r²SCAN+U predicts that AgCrOF4 in P-1 has an average Bader charge of Ag of 1.24 e, an average Bader charge of Cr of 2.23 e, an average Bader charge of O of -0.83 e and an average Bader charge of F of -0.66 e.
r2SCAN predicts that MoCuP2 in P63/mmc has an average Bader charge of Mo of 0.94 e, an average Bader charge of Cu of 0.38 e and an average Bader charge of P of -0.66 e.
r2SCAN gives NaBa2TcN4 in Pmmn an average Bader charge of Na of 0.85 e, an average Bader charge of Ba of 1.45 e, an average Bader charge of Tc of 1.90 e and an average Bader charge of N of -1.41 e.
r²SCAN+rVV10 gives LaAsSe in Pnma an average Bader charge of La of 1.75 e, an average Bader charge of As of -0.54 e and an average Bader charge of Se of -1.21 e.
r2SCAN gives La2ScNiIr2Sn3 in Amm2 an average Bader charge of La of 1.44 e, an average Bader charge of Sc of 1.62 e, an average Bader charge of Ni of -0.75 e, an average Bader charge of Ir of -1.67 e and an average Bader charge of Sn of -0.14 e.
r²SCAN+rVV10 predicts that YPuNBr3 in C2/m has an average Bader charge of Y of 2.00 e, an average Bader charge of Pu of 1.87 e, an average Bader charge of N of -1.76 e and an average Bader charge of Br of -0.70 e.
r²SCAN+U gives CrF3 in P4/mbm an average Bader charge of Cr of 2.12 e and an average Bader charge of F of -0.71 e.
r²SCAN+rVV10 predicts that BiPt2Se3 in P-3m1 has an average Bader charge of Bi of 0.75 e, an average Bader charge of Pt of -0.11 e and an average Bader charge of Se of -0.17 e.
r²SCAN+rVV10 gives Rb2LaNpSe4 in P2/m an average Bader charge of Rb of 0.79 e, an average Bader charge of La of 1.85 e, an average Bader charge of Np of 1.81 e and an average Bader charge of Se of -1.31 e.
r²SCAN+rVV10 gives Ca2SnSe4 in Pnma an average Bader charge of Ca of 1.52 e, an average Bader charge of Sn of 1.31 e and an average Bader charge of Se of -1.09 e.
r2SCAN predicts that SrCuAlGe2 in I-4m2 has an average Bader charge of Sr of 1.36 e, an average Bader charge of Cu of -0.17 e, an average Bader charge of Al of 1.66 e and an average Bader charge of Ge of -1.43 e.
r2SCAN gives cubic perovskite EuTiO3 an average Bader charge of Eu of 1.73 e, an average Bader charge of Ti of 2.28 e and an average Bader charge of O of -1.34 e.
r2SCAN gives Sr2AuN in R3m an average Bader charge of Sr of 1.40 e, an average Bader charge of Au of -0.86 e and an average Bader charge of N of -1.93 e.
r²SCAN+rVV10 gives MgHg3Br8 in R-3m an average Bader charge of Mg of 1.71 e, an average Bader charge of Hg of 0.77 e and an average Bader charge of Br of -0.50 e.
r²SCAN+U predicts that Na2CeYO4 in P2/m has an average Bader charge of Na of 0.86 e, an average Bader charge of Ce of 1.99 e, an average Bader charge of Y of 2.16 e and an average Bader charge of O of -1.47 e.
r2SCAN predicts that Ni2Ta9S6 in P-62m has an average Bader charge of Ni of -1.48 e, an average Bader charge of Ta of 1.12 e and an average Bader charge of S of -1.18 e.
r2SCAN gives Y2ZnSe in R-3m an average Bader charge of Y of 1.64 e, an average Bader charge of Zn of -1.73 e and an average Bader charge of Se of -1.55 e.
r2SCAN gives MgPt3In5 in C2/c an average Bader charge of Mg of 1.59 e, an average Bader charge of Pt of -1.56 e and an average Bader charge of In of 0.62 e.
r2SCAN gives BaPd2Al in P63/mmc an average Bader charge of Ba of 1.25 e, an average Bader charge of Pd of -1.32 e and an average Bader charge of Al of 1.40 e.
r2SCAN predicts that PdCu6Au in P4/mmm has an average Bader charge of Pd of -0.40 e, an average Bader charge of Cu of 0.16 e and an average Bader charge of Au of -0.57 e.
r2SCAN gives SrAuAl in P63/mmc an average Bader charge of Sr of 1.40 e, an average Bader charge of Au of -2.36 e and an average Bader charge of Al of 0.96 e.
r2SCAN predicts that LaIrPdSb2 in P4/nmm has an average Bader charge of La of 1.62 e, an average Bader charge of Ir of -1.29 e, an average Bader charge of Pd of -0.62 e and an average Bader charge of Sb of 0.14 e.
r2SCAN gives YZr2Ir2In3 in Amm2 an average Bader charge of Y of 1.62 e, an average Bader charge of Zr of 1.61 e, an average Bader charge of Ir of -1.89 e and an average Bader charge of In of -0.36 e.
r2SCAN predicts that Zr3Sb5 in P-4n2 has an average Bader charge of Zr of 1.39 e and an average Bader charge of Sb of -0.84 e.
r2SCAN predicts that Na4ThW4O16 in I41/a has an average Bader charge of Na of 0.90 e, an average Bader charge of Th of 2.91 e, an average Bader charge of W of 2.96 e and an average Bader charge of O of -1.15 e.
r2SCAN predicts that CaCu4Ag8 in I4/mmm has an average Bader charge of Ca of 1.45 e, an average Bader charge of Cu of 0.00 e and an average Bader charge of Ag of -0.18 e.
r²SCAN+rVV10 predicts that V2MoS6 in C2/m has an average Bader charge of V of 1.56 e, an average Bader charge of Mo of 1.31 e and an average Bader charge of S of -0.74 e.
r²SCAN+rVV10 predicts that ZnIn2Cl4 in P21 has an average Bader charge of Zn of 1.15 e, an average Bader charge of In of 0.81 e and an average Bader charge of Cl of -0.69 e.
r²SCAN+rVV10 gives WAs2O8 in C2/m an average Bader charge of W of 3.17 e, an average Bader charge of As of 2.91 e and an average Bader charge of O of -1.12 e.
r²SCAN+rVV10 gives LiTl3O2 in C2/m an average Bader charge of Li of 0.88 e, an average Bader charge of Tl of 0.56 e and an average Bader charge of O of -1.29 e.
r2SCAN predicts that TaZn2 in Fd-3m has an average Bader charge of Ta of 0.63 e and an average Bader charge of Zn of -0.31 e.
r2SCAN predicts that Zr6CuSe2 in P-62m has an average Bader charge of Zr of 0.84 e, an average Bader charge of Cu of -1.73 e and an average Bader charge of Se of -1.64 e.